Calculated properties

SnGe3Se3Te in Cm, monoclinic, (010) face, 8.1 Å thick film by HSE06 -> theoretical Eg 1.34 eV
Co5Ga4Al in P4/mmm, tetragonal by r2SCAN -> heat of formation -0.25 eV per atom